We ran r2SCAN+rVV10 + harmonic transition-state theory on rescaled r2SCAN geometries and vibrations on nitrogen hopping between interstitial positions in Ta₂C (space group P-3m1) ([001] direction, where diffusivity is lowest) (remark: not checked against measurements; one saddle of the network is mostly a move of host atoms, with an assumed prefactor) and found that its log10 of the diffusivity in m²/s (100 °C) is -59.8, its log10 of the diffusivity in m²/s (400 °C) is -35.5, its log10 of the diffusivity in m²/s (800 °C) is -24.3, its activation energy of diffusion (Arrhenius slope at 400 °C) is 4.03 eV and its log10 of the diffusion prefactor D0 in m²/s (400 °C) is -5.4.
When oxygen hopping between interstitial positions in NiSi (space group Pnma) ([100] direction, where diffusivity is lowest) is calculated with r2SCAN + harmonic transition-state theory (remark: not checked against measurements), the log10 of the diffusivity in m²/s (100 °C) is -18.7, the log10 of the diffusivity in m²/s (400 °C) is -13.2, the log10 of the diffusivity in m²/s (800 °C) is -10.7, the activation energy of diffusion (Arrhenius slope at 400 °C) is 0.90 eV and the log10 of the diffusion prefactor D0 in m²/s (400 °C) is -6.4.
When sulfur hopping between interstitial positions in VSi₂ (space group P6₂22) (kick-out path with S replacing Si, parallel to [001], the direction of lowest diffusivity) is calculated with r2SCAN + harmonic transition-state theory (remark: not checked against measurements; an unconverged hop may be higher; most of the impurity would be trapped at vacancies, so a measured diffusivity would be lower; reaching this path from the most stable site may cost more), the log10 of the diffusivity in m²/s (100 °C) is -18.4, the log10 of the diffusivity in m²/s (400 °C) is -13.0, the log10 of the diffusivity in m²/s (800 °C) is -10.5, the activation energy of diffusion (Arrhenius slope at 400 °C) is 0.90 eV and the log10 of the diffusion prefactor D0 in m²/s (400 °C) is -6.2.
We ran RPBE + harmonic transition-state theory on rescaled r2SCAN geometries and vibrations on chlorine hopping between interstitial positions in Nb (space group Im-3m) (remark: not checked against measurements) and found that its log10 of the diffusivity in m²/s (100 °C) is -19.8, its log10 of the diffusivity in m²/s (400 °C) is -14.0, its log10 of the diffusivity in m²/s (800 °C) is -11.3, its activation energy of diffusion (Arrhenius slope at 400 °C) is 0.96 eV and its log10 of the diffusion prefactor D0 in m²/s (400 °C) is -6.8.
We ran RPBE + harmonic transition-state theory on rescaled r2SCAN geometries and vibrations on F migration by the interstitial mechanism in MoSi2 (space group I4/mmm) (in the slowest direction, along [001]) (remark: not checked against measurements; most of the impurity would be trapped at vacancies, so a measured diffusivity would be lower) and found that its log10 of the diffusivity in m²/s (100 °C) is -14.4, its log10 of the diffusivity in m²/s (400 °C) is -10.9, its log10 of the diffusivity in m²/s (800 °C) is -9.3, its activation energy of diffusion (Arrhenius slope at 400 °C) is 0.58 eV and its log10 of the diffusion prefactor D0 in m²/s (400 °C) is -6.5.
We ran r2SCAN + harmonic transition-state theory on argon hopping between interstitial positions in Ir (space group Fm-3m) (remark: not checked against measurements; the small cell strains the interstitial, raising its energy; the small cell strains the saddle, raising its energy; most of the impurity would be trapped at vacancies, so a measured diffusivity would be lower) and found that its log10 of the diffusivity in m²/s (100 °C) is -21.2, its log10 of the diffusivity in m²/s (400 °C) is -14.5, its log10 of the diffusivity in m²/s (800 °C) is -11.3, its activation energy of diffusion (Arrhenius slope at 400 °C) is 1.12 eV and its log10 of the diffusion prefactor D0 in m²/s (400 °C) is -6.0.
When bromine hopping between interstitial positions in RuAl (space group Pm-3m) is calculated with PBEsol + harmonic transition-state theory on rescaled r2SCAN geometries and vibrations (remark: not checked against measurements; the small cell strains the interstitial, raising its energy; the small cell strains the saddle, raising its energy; most of the impurity would be trapped at vacancies, so a measured diffusivity would be lower), the log10 of the diffusivity in m²/s (100 °C) is -19.8, the log10 of the diffusivity in m²/s (400 °C) is -13.6, the log10 of the diffusivity in m²/s (800 °C) is -10.8, the activation energy of diffusion (Arrhenius slope at 400 °C) is 1.02 eV and the log10 of the diffusion prefactor D0 in m²/s (400 °C) is -6.0.
When argon hopping between interstitial positions in W (space group Im-3m) is calculated with r2SCAN + harmonic transition-state theory (remark: not checked against measurements; the small cell strains the interstitial, raising its energy; the small cell strains the saddle, raising its energy; most of the impurity would be trapped at vacancies, so a measured diffusivity would be lower), the log10 of the diffusivity in m²/s (100 °C) is -11.2, the log10 of the diffusivity in m²/s (400 °C) is -9.4, the log10 of the diffusivity in m²/s (800 °C) is -8.5, the activation energy of diffusion (Arrhenius slope at 400 °C) is 0.30 eV and the log10 of the diffusion prefactor D0 in m²/s (400 °C) is -7.1.